Relaxed structures from a DFT study of Ni on Ga's site at the P core of the 90° Shockley partial in GaP (F-43m)

They can include metastable forms and reference structures, such as a clean host or a free molecule. Learned potentials proposed many of the starting structures, and made any amorphous part.

The defect in the dipole's cell (Ga287NiP288, charge -3), relaxed in r2SCAN:
576
Lattice="18.8726 -18.9398 0.0166 21.1277 18.9398 -0.0294 0 0 15.4207" pbc="T T T"
Ga 21.835 -15.379 0.013
P 21.745 -13.015 0.008
Ga 17.29 -12.228 0.011
P 10.558 -9.857 0.02
P 17.273 -9.857 0.008
Ga 19.502 -9.072 0.007
P 19.545 -6.707 0.006
P 26.168 -6.711 0
Ga 8.264 -5.875 0.016
Ga 21.775 -5.913 0.003
Ga 28.387 -5.931 0.017
P 28.467 -3.578 0.007
P 8.174 -3.512 0.013
P 21.901 -3.55 0.001
Ga 3.65 -2.754 0.015
Ga 17.5 -2.755 0.001
P 17.837 -0.406 0.001
Ga 1.042 0.395 0.017
Ga 7.59 0.394 0.048
P 34.058 2.697 -0.015
P 20.342 2.758 -0.004
P 13.814 2.889 -0.008
Ga 29.47 3.446 0.009
Ga 36.261 3.547 -0.013
Ga 16.008 3.61 0
Ga 22.59 3.555 -0.008
P 22.691 5.919 -0.003
P 29.432 5.864 0.027
P 16.075 5.951 0.006
Ga 18.283 6.724 -0.002
Ga 24.939 6.694 -0.001
Ga 31.675 6.679 -0.013
P 11.668 9.055 -0.011
P 18.296 9.075 0.002
P 24.96 9.067 -0.002
Ga 13.876 9.83 0.026
Ga 20.507 9.868 -0.005
Ga 27.197 9.864 0.009
P 20.462 12.227 -0.009
P 27.164 12.236 -0.006
Ga 16.037 12.971 -0.006
Ga 22.676 13.02 -0.012
P 22.564 15.38 -0.021
Ga 18.104 16.156 -0.02
P 3.295 -0.399 0.07
P 13.845 12.169 0.065
Ga 30.689 -2.788 0.201
Ga 13.39 0.59 0.233
P 31.259 -0.496 0.517
Ga 11.164 0.587 1.293
P 33.301 -0.581 1.645
P 11.772 -3.425 1.788
P 10.553 2.832 1.825
P 16.31 -16.175 1.931
Ga 18.522 -15.378 1.939
P 18.422 -13.015 1.935
P 25.04 -12.979 1.914
Ga 13.9 -12.263 1.935
Ga 20.637 -12.227 1.934
P 13.907 -9.868 1.932
P 20.611 -9.864 1.931
P 27.22 -9.856 1.915
Ga 16.149 -9.072 1.937
Ga 22.826 -9.067 1.93
Ga 29.441 -9.124 1.928
Ga 9.441 -9.03 1.949
P 29.434 -6.795 1.933
P 16.195 -6.696 1.941
P 22.86 -6.71 1.929
P 9.45 -6.628 1.939
Ga 18.442 -5.914 1.935
Ga 25.08 -5.929 1.923
Ga 11.709 -5.813 1.874
P 25.178 -3.573 1.918
P 4.822 -3.527 1.949
P 18.574 -3.548 1.939
Ga 33.742 -2.877 1.929
Ga 27.4 -2.807 1.921
Ga 14.125 -2.695 1.904
Ga 20.826 -2.748 1.925
P 27.729 -0.459 1.861
P 21.15 -0.396 1.909
Ga 23.425 0.399 1.853
Ga 37.736 0.4 1.889
P 4.068 2.765 1.922
P 17.046 2.761 1.927
P 23.708 2.755 1.91
Ga 32.818 3.404 1.908
Ga 26.004 3.505 1.902
Ga 6.237 3.613 1.89
Ga 19.263 3.555 1.927
Ga 12.716 3.674 1.898
P 32.79 5.829 1.912
P 19.365 5.917 1.926
P 26.064 5.888 1.922
P 12.764 6 1.925
Ga 8.367 6.747 1.873
Ga 14.98 6.723 1.933
Ga 21.589 6.712 1.925
P 14.984 9.063 1.948
P 21.616 9.077 1.925
P 28.336 9.068 1.939
Ga 17.187 9.853 1.931
Ga 23.844 9.869 1.924
P 17.143 12.201 1.928
P 23.811 12.237 1.919
Ga 19.339 13.006 1.92
Ga 26.039 13.046 1.924
P 19.228 15.361 1.906
Ga 21.416 16.169 1.905
P 21.101 18.529 1.908
Ga 31.628 -6.019 2.034
Ga 7.054 -2.682 1.98
P 14.639 -0.38 1.977
Ga 4.443 0.407 1.98
Ga 16.838 0.397 1.952
P 30.493 2.632 2.031
Ga 28.325 6.667 1.953
P 6.732 -0.326 2.099
P 31.579 -3.694 2.154
Ga 29.958 0.282 2.283
P 11.317 -0.347 3.522
Ga 26.633 0.373 3.74
Ga 34.277 0.36 3.67
Ga 26.118 -9.104 3.847
P 12.812 -6.632 3.834
P 28.331 -3.757 3.849
Ga 24.133 -2.764 3.842
Ga 10.755 -2.64 3.768
P 24.408 -0.408 3.82
P 36.599 -0.413 3.773
Ga 1.064 0.401 3.842
P 34.04 2.724 3.828
P 13.744 2.767 3.814
P 7.28 2.891 3.838
Ga 15.954 3.546 3.849
Ga 36.279 3.536 3.823
Ga 22.604 3.55 3.84
Ga 9.477 3.661 3.769
P 22.703 5.92 3.848
P 9.467 5.999 3.795
Ga 24.95 6.704 3.846
Ga 31.68 6.663 3.846
Ga 11.672 6.752 3.849
P 24.98 9.084 3.848
P 20.455 12.215 3.847
P 27.219 12.293 3.847
Ga 22.667 13.011 3.844
P 22.55 15.37 3.834
Ga 18.114 16.174 3.826
P 19.643 -16.176 3.865
Ga 21.846 -15.379 3.869
P 15.061 -13.031 3.86
P 21.742 -13.021 3.862
Ga 17.291 -12.236 3.861
Ga 23.945 -12.226 3.855
P 10.558 -9.869 3.872
P 17.275 -9.867 3.86
P 23.909 -9.875 3.856
Ga 19.504 -9.078 3.859
Ga 12.79 -9.03 3.852
P 26.12 -6.768 3.854
P 19.549 -6.713 3.857
Ga 28.342 -6.072 3.86
Ga 15.079 -5.874 3.866
Ga 21.776 -5.915 3.854
Ga 8.337 -5.771 3.872
P 21.9 -3.555 3.85
P 34.833 -3.617 3.871
P 15.18 -3.502 3.874
P 8.357 -3.355 3.875
Ga 3.628 -2.763 3.865
Ga 17.474 -2.739 3.864
P 3.296 -0.404 3.864
P 17.831 -0.391 3.914
Ga 13.528 0.389 3.886
Ga 20.09 0.401 3.865
P 27.087 2.71 3.866
P 20.354 2.759 3.851
P 29.43 5.845 3.91
P 16.047 5.907 3.858
Ga 18.261 6.696 3.853
P 11.665 9.084 3.856
P 18.285 9.053 3.854
Ga 13.885 9.817 3.884
Ga 20.496 9.855 3.852
Ga 27.222 9.9 3.857
P 13.864 12.147 3.921
Ga 16.044 12.974 3.863
Ga 29.43 3.438 3.953
Ga 30.453 -2.9 4.088
Ga 7.727 0.584 4.098
P 29.875 -0.604 4.628
Ga 9.946 0.58 5.162
P 27.805 -0.601 5.533
P 33.428 -0.461 5.686
Ga 37.722 0.395 5.703
P 10.521 2.826 5.68
Ga 12.724 3.58 5.748
Ga 8.371 6.738 5.739
P 21.119 18.54 5.74
P 16.294 -16.18 5.787
Ga 18.515 -15.386 5.792
P 18.414 -13.021 5.792
P 25.038 -12.979 5.796
Ga 13.938 -12.226 5.789
Ga 20.632 -12.234 5.791
P 20.604 -9.87 5.789
P 27.221 -9.859 5.776
P 13.922 -9.845 5.779
Ga 16.162 -9.064 5.786
Ga 22.818 -9.076 5.782
Ga 29.437 -9.108 5.802
Ga 9.441 -9.036 5.799
P 29.431 -6.776 5.81
P 16.206 -6.696 5.781
P 22.847 -6.721 5.785
P 9.448 -6.635 5.798
Ga 25.066 -5.957 5.784
Ga 18.451 -5.915 5.784
Ga 11.705 -5.818 5.78
P 4.799 -3.553 5.785
P 18.584 -3.554 5.78
P 25.138 -3.607 5.784
P 11.759 -3.425 5.778
Ga 27.353 -2.906 5.767
Ga 20.834 -2.753 5.78
Ga 33.727 -2.822 5.786
Ga 7.017 -2.696 5.783
Ga 14.082 -2.676 5.823
P 21.161 -0.402 5.785
Ga 4.29 0.399 5.821
Ga 16.683 0.404 5.833
Ga 23.4 0.41 5.766
P 4.062 2.768 5.784
P 17.025 2.758 5.782
P 23.692 2.764 5.778
Ga 19.255 3.544 5.774
Ga 25.969 3.536 5.773
Ga 32.919 3.52 5.798
Ga 6.24 3.613 5.788
P 12.753 5.935 5.763
P 19.36 5.91 5.779
P 26.052 5.909 5.784
P 32.837 5.9 5.78
Ga 14.964 6.699 5.788
Ga 21.587 6.702 5.774
Ga 28.311 6.685 5.815
P 14.979 9.044 5.807
P 21.613 9.067 5.776
P 28.331 9.076 5.791
Ga 17.186 9.834 5.783
Ga 23.842 9.857 5.775
P 17.151 12.183 5.78
P 23.803 12.223 5.769
Ga 19.342 13.009 5.773
Ga 26.029 13.028 5.768
P 19.23 15.37 5.759
Ga 21.422 16.176 5.761
Ga 31.638 -6.029 5.864
P 31.598 -3.694 5.947
P 6.48 -0.38 5.856
P 14.387 -0.324 5.942
P 30.684 2.688 5.922
Ga 31.275 0.379 6.236
P 9.794 -0.37 7.371
Ga 10.4 -2.664 7.616
P 24.545 -0.407 7.641
Ga 26.871 0.372 7.605
Ga 34.517 0.36 7.586
Ga 9.493 3.631 7.624
P 19.635 -16.176 7.723
Ga 21.837 -15.379 7.724
P 15.065 -13.018 7.723
P 21.746 -13.015 7.719
Ga 17.294 -12.228 7.723
Ga 23.941 -12.188 7.712
P 10.557 -9.861 7.731
P 17.273 -9.858 7.719
P 23.921 -9.838 7.712
Ga 12.798 -9.055 7.711
Ga 19.503 -9.072 7.717
Ga 26.139 -9.066 7.703
P 12.84 -6.672 7.688
P 19.544 -6.707 7.717
P 26.162 -6.715 7.713
Ga 8.264 -5.876 7.726
Ga 15.099 -5.901 7.711
Ga 21.775 -5.914 7.714
Ga 28.382 -5.95 7.735
P 28.442 -3.591 7.733
P 34.825 -3.643 7.704
P 8.174 -3.513 7.723
P 15.228 -3.539 7.706
P 21.9 -3.55 7.712
Ga 3.652 -2.753 7.724
Ga 17.499 -2.755 7.71
Ga 24.136 -2.752 7.708
P 17.835 -0.406 7.709
P 36.736 -0.422 7.666
Ga 1.05 0.398 7.727
Ga 20.069 0.402 7.693
P 27.121 2.726 7.682
P 34.071 2.709 7.72
P 7.332 2.778 7.694
P 20.341 2.759 7.705
P 13.814 2.889 7.702
Ga 16.007 3.609 7.71
Ga 22.588 3.556 7.703
Ga 36.291 3.551 7.703
P 22.689 5.919 7.707
P 29.434 5.856 7.743
P 9.462 5.971 7.66
P 16.075 5.951 7.716
Ga 11.674 6.718 7.689
Ga 18.283 6.722 7.709
Ga 24.935 6.696 7.713
Ga 31.679 6.675 7.716
P 11.668 9.054 7.701
P 18.297 9.074 7.713
P 24.959 9.068 7.708
Ga 13.878 9.822 7.736
Ga 20.508 9.867 7.705
Ga 27.197 9.863 7.718
P 20.464 12.226 7.701
P 27.164 12.235 7.703
Ga 16.045 12.954 7.704
Ga 22.678 13.019 7.698
P 22.567 15.379 7.689
Ga 18.114 16.151 7.692
P 3.3 -0.399 7.779
Ga 7.591 0.394 7.759
Ga 29.44 3.453 7.817
P 13.849 12.162 7.779
Ga 30.669 -2.879 7.945
Ga 13.39 0.59 7.943
P 31.246 -0.589 8.48
Ga 11.164 0.587 9.003
P 33.316 -0.594 9.372
P 11.772 -3.425 9.498
P 10.553 2.832 9.535
P 18.422 -13.015 9.648
P 25.04 -12.98 9.624
Ga 20.637 -12.227 9.646
P 13.906 -9.868 9.645
P 20.611 -9.865 9.642
P 27.219 -9.858 9.627
Ga 16.148 -9.072 9.649
Ga 22.825 -9.068 9.642
Ga 29.44 -9.128 9.641
P 29.433 -6.8 9.65
P 22.859 -6.711 9.64
P 9.45 -6.628 9.648
Ga 18.441 -5.915 9.646
Ga 25.078 -5.931 9.64
Ga 11.709 -5.813 9.585
P 25.174 -3.575 9.635
P 18.571 -3.549 9.649
Ga 33.737 -2.915 9.649
Ga 14.125 -2.695 9.614
Ga 20.822 -2.749 9.637
P 27.727 -0.466 9.594
P 21.14 -0.396 9.617
Ga 23.409 0.403 9.571
Ga 37.745 0.402 9.616
P 4.068 2.764 9.633
P 17.045 2.761 9.637
P 23.704 2.757 9.62
Ga 25.999 3.51 9.64
Ga 6.237 3.612 9.601
Ga 19.263 3.555 9.637
Ga 12.716 3.674 9.609
P 32.791 5.83 9.636
P 19.364 5.917 9.637
P 26.062 5.893 9.634
P 12.764 6 9.635
Ga 8.367 6.746 9.585
Ga 14.981 6.722 9.644
Ga 21.588 6.712 9.637
P 21.616 9.077 9.635
P 28.336 9.067 9.645
Ga 17.188 9.851 9.642
Ga 23.844 9.87 9.635
P 17.145 12.199 9.643
P 23.811 12.238 9.63
Ga 19.341 13.004 9.63
Ga 26.039 13.046 9.633
P 19.232 15.359 9.618
Ga 21.42 16.168 9.614
P 21.107 18.529 9.614
P 16.312 -16.175 9.653
Ga 18.524 -15.377 9.653
Ga 13.902 -12.263 9.655
Ga 9.441 -9.029 9.664
P 16.194 -6.696 9.651
P 4.823 -3.527 9.659
Ga 27.394 -2.813 9.665
Ga 7.055 -2.682 9.69
P 14.639 -0.38 9.687
Ga 4.445 0.407 9.691
Ga 16.838 0.397 9.662
Ga 32.817 3.407 9.663
Ga 28.324 6.667 9.681
P 14.984 9.062 9.66
Ga 31.629 -6.033 9.752
P 6.734 -0.326 9.81
P 30.491 2.642 9.793
P 31.575 -3.71 9.899
Ga 29.891 0.318 10.216
P 11.317 -0.346 11.232
P 12.813 -6.63 11.544
Ga 10.755 -2.639 11.479
P 24.393 -0.407 11.527
P 36.597 -0.421 11.477
Ga 26.614 0.375 11.473
Ga 34.263 0.351 11.515
P 13.744 2.767 11.524
P 7.28 2.89 11.549
Ga 36.26 3.532 11.545
Ga 9.477 3.66 11.48
P 9.467 5.998 11.506
P 22.549 15.37 11.545
Ga 18.114 16.172 11.537
P 19.642 -16.177 11.578
Ga 21.845 -15.38 11.58
P 15.059 -13.032 11.577
P 21.742 -13.022 11.573
Ga 17.287 -12.238 11.574
Ga 23.945 -12.227 11.566
P 10.558 -9.865 11.583
P 17.274 -9.868 11.572
P 23.908 -9.876 11.567
Ga 19.503 -9.079 11.57
Ga 26.118 -9.103 11.559
Ga 12.789 -9.028 11.566
P 26.123 -6.768 11.566
P 19.547 -6.714 11.568
Ga 28.344 -6.058 11.576
Ga 15.079 -5.873 11.577
Ga 21.774 -5.915 11.566
Ga 8.337 -5.769 11.583
P 28.355 -3.75 11.57
P 21.896 -3.556 11.561
P 34.832 -3.613 11.593
P 15.179 -3.501 11.585
P 8.357 -3.354 11.585
Ga 3.628 -2.764 11.576
Ga 24.128 -2.763 11.559
Ga 17.473 -2.739 11.575
P 3.296 -0.404 11.574
P 17.829 -0.391 11.625
Ga 1.063 0.399 11.554
Ga 13.529 0.389 11.597
Ga 20.088 0.401 11.577
P 27.096 2.711 11.578
P 34.03 2.716 11.565
P 20.353 2.76 11.561
Ga 15.954 3.547 11.56
Ga 22.602 3.551 11.554
P 16.047 5.907 11.57
P 22.702 5.921 11.558
P 29.428 5.853 11.624
Ga 18.261 6.696 11.564
Ga 24.95 6.705 11.562
Ga 31.677 6.667 11.579
Ga 11.672 6.752 11.56
P 11.665 9.083 11.568
P 18.285 9.053 11.566
P 24.98 9.086 11.559
Ga 13.885 9.817 11.596
Ga 20.496 9.855 11.563
Ga 27.222 9.901 11.566
P 13.865 12.145 11.638
P 20.454 12.215 11.558
P 27.219 12.294 11.556
Ga 16.041 12.981 11.575
Ga 22.666 13.01 11.554
Ga 30.447 -2.794 11.826
Ga 7.727 0.582 11.81
Ga 29.47 3.446 11.774
P 30.024 -0.51 12.502
Ga 9.946 0.58 12.874
P 27.811 -0.606 13.217
P 33.268 -0.439 13.422
Ga 37.712 0.386 13.419
P 10.521 2.826 13.39
Ga 8.371 6.739 13.449
P 21.115 18.539 13.448
P 16.287 -16.186 13.5
Ga 18.505 -15.39 13.502
P 18.413 -13.024 13.503
P 25.038 -12.979 13.506
Ga 13.922 -12.225 13.502
Ga 20.63 -12.236 13.501
P 20.603 -9.873 13.5
P 27.221 -9.859 13.486
P 13.924 -9.843 13.489
Ga 16.161 -9.062 13.497
Ga 22.816 -9.078 13.493
Ga 29.436 -9.104 13.512
Ga 9.441 -9.031 13.51
P 29.433 -6.775 13.52
P 16.207 -6.694 13.491
P 22.845 -6.724 13.495
P 9.449 -6.631 13.508
Ga 25.064 -5.957 13.493
Ga 18.451 -5.913 13.495
Ga 11.706 -5.816 13.491
P 4.799 -3.553 13.496
P 18.583 -3.553 13.491
P 25.139 -3.612 13.492
P 11.759 -3.423 13.489
Ga 27.349 -2.889 13.473
Ga 20.833 -2.753 13.491
Ga 7.016 -2.696 13.494
Ga 14.083 -2.675 13.534
Ga 33.721 -2.747 13.493
P 21.16 -0.402 13.497
Ga 4.287 0.398 13.533
Ga 16.685 0.404 13.545
Ga 23.399 0.409 13.481
P 4.061 2.767 13.495
P 17.026 2.758 13.493
P 23.691 2.764 13.488
Ga 19.257 3.545 13.486
Ga 25.972 3.531 13.483
Ga 32.818 3.47 13.516
Ga 6.239 3.613 13.498
Ga 12.724 3.58 13.459
P 12.753 5.935 13.474
P 19.36 5.91 13.49
P 26.055 5.908 13.494
P 32.837 5.885 13.491
Ga 14.964 6.701 13.499
Ga 21.587 6.703 13.486
Ga 28.314 6.696 13.527
P 14.978 9.046 13.519
P 21.613 9.068 13.488
P 28.33 9.086 13.5
Ga 17.184 9.839 13.494
Ga 23.842 9.858 13.486
P 17.148 12.187 13.493
P 23.803 12.224 13.48
Ga 19.338 13.01 13.484
Ga 26.028 13.027 13.479
P 19.228 15.367 13.471
Ga 21.418 16.176 13.472
Ga 31.634 -6.001 13.573
P 31.606 -3.685 13.647
P 6.478 -0.38 13.567
P 30.672 2.539 13.63
P 14.387 -0.323 13.653
Ni 31.308 0.387 13.955
P 9.794 -0.37 15.082
Ga 34.478 0.342 15.244
Ga 10.4 -2.664 15.327
P 24.558 -0.407 15.347
Ga 26.897 0.361 15.255
Ga 9.493 3.631 15.335
P 19.633 -16.178 15.432
P 15.065 -13.018 15.429
Ga 23.941 -12.187 15.421
P 23.922 -9.838 15.421
Ga 12.797 -9.052 15.419
Ga 26.14 -9.061 15.412
P 12.841 -6.67 15.399
Ga 15.099 -5.899 15.421
P 34.816 -3.634 15.406
P 15.229 -3.538 15.417
Ga 24.137 -2.749 15.411
P 36.72 -0.425 15.374
Ga 20.073 0.402 15.406
P 27.13 2.72 15.382
P 7.332 2.778 15.404
P 9.462 5.971 15.37
Ga 11.674 6.72 15.399
